Simulation summary

MgTi₂N₃ in P-3m1, no. 164, double counting: following, bands: r2scan, kelvin: 600, wavelength: 633; r2SCAN+DMFT at 600 K with no U on the anions; paramagnet's gap in DMFT's optics 0.0 eV; reflectance at 633 nm by DMFT 20 %; absorption coefficient at 633 nm by DMFT 16.4 per μm; weight of the conductivity under 0.5 eV by DMFT, as a share of the bands' 92 %; solar absorptance of a metal's flat surface by DMFT 61 %; daylight transmittance of a 10 nm film by DMFT 60 %
LiAlSi₇As₂ in P-3m1, no. 164; Boltzmann equation in the hybrid HSE06; share of the lattice thermal conductivity that is tunnelling between modes at 300 K by the Boltzmann equation in HSE06 1.83 %; mean width of the phonons, as a share of their frequency, in HSE06 at 300 K 0.7 %
K3Na2AlGe2S8 in C2; DFT (r2SCAN); lattice thermal conductivity along a at 300 K by the Boltzmann equation in r2SCAN 1.10 W/(m K); lattice thermal conductivity along b at 300 K by the Boltzmann equation in r2SCAN 0.45 W/(m K); lattice thermal conductivity along c at 300 K by the Boltzmann equation in r2SCAN 0.58 W/(m K); free path beyond which half of the heat is carried at 300 K by the Boltzmann equation in r2SCAN 11.6 nm; mean lattice thermal conductivity with one isotope of each element at 300 K by the Boltzmann equation in r2SCAN 0.74 W/(m K); share of the heat-carrying phonons' scattering that is by four-phonon collisions at 300 K by the Boltzmann equation in r2SCAN 12.8 %
Sc₃SeS₃ in Cm, no. 8; r2SCAN, from the Fermi surface; mean plasma frequency 3.09 eV
ilmenite zinc tin trioxide, temperature: 300; r2SCAN+rVV10; lattice thermal conductivity in its best direction at 300 K by the Boltzmann equation in r2SCAN 8.46 W/(m K); mean lattice thermal conductivity with one isotope of each element at 300 K by the Boltzmann equation in r2SCAN 8.05 W/(m K); share of the heat-carrying phonons' scattering that is by four-phonon collisions at 300 K by the Boltzmann equation in r2SCAN 12.0 %; free path beyond which half of the heat is carried at 300 K by the Boltzmann equation in r2SCAN 54.8 nm; lattice thermal conductivity along a at 300 K by the Boltzmann equation in r2SCAN 8.46 W/(m K); lattice thermal conductivity along b at 300 K by the Boltzmann equation in r2SCAN 8.46 W/(m K)
Li3Sr2InO4 in R3m; DFT (r2SCAN); volume 14.6 Å³ per atom
CaGa2GeN4 in Pmn21, temperature: 300; Boltzmann equation in PET-MAD, on a structure that the potential relaxed and DFT didn't; share of the lattice thermal conductivity that is tunnelling between modes at 300 K by the Boltzmann equation in a learned potential 0.94 %; share of the heat-carrying phonons' scattering that is by four-phonon collisions at 300 K by the Boltzmann equation in a learned potential 4.2 %; free path beyond which half of the heat is carried at 300 K by the Boltzmann equation in a learned potential 127.7 nm; lattice thermal conductivity along a at 300 K by the Boltzmann equation in a learned potential 26.24 W/(m K); lattice thermal conductivity along b at 300 K by the Boltzmann equation in a learned potential 19.99 W/(m K); lattice thermal conductivity along c at 300 K by the Boltzmann equation in a learned potential 30.97 W/(m K)
BiAl₂Te₃ in P-3m1, no. 164; r2SCAN+D4; shear modulus 13 GPa; Young's modulus 32 GPa